{"formula": "PtPdSi2(010)", "sg": "P21/m", "case": "3.6 Å slab", "xc": "LDA", "work function [eV]": 5.10}